First-principles data

crystal  system  theory  remark  adsorption free energy in the harmonic approximation at 200 °C and 10 Pa [eV]  adsorption free energy in the harmonic approximation at 300 °C and 10 Pa [eV]  adsorption free energy in the harmonic approximation at 400 °C and 10 Pa [eV]
CH₃Cl adsorbed on the Al-terminated NiAl(100) surface  -  r²SCAN+rVV10//rev-vdW-DF2  the same calculation in rev-vdW-DF2 missed its lab check on binding energies  0.53  0.74  0.95
CO(ads) on HfN(100) with Hf/N termination  -  r²SCAN+rVV10//rev-vdW-DF2  the same calculation in rev-vdW-DF2 missed its lab check on binding energies  -0.18  0.04  0.26
Al(Me-amd)(C2H5)2 adsorbed on Al/Cu-terminated η2-CuAl(001) (axes b < c < a)  Me-amd: N,N'-dimethylacetamidinate  optB88-vdW//rev-vdW-DF2  the same calculation in rev-vdW-DF2 missed its lab check on binding energies  -0.35  0.02  0.38
I2 adsorbed on Al-terminated D023-ZrAl3(110)  -  rev-vdW-DF2  this method missed its lab check on binding energies; some starts fell apart, so it may be short-lived  -0.39  -0.16  0.07